Computed values

According to HSE06, the Nb-V-In compound NbV2In in No. 123 has a theoretical band gap of 0.00 eV.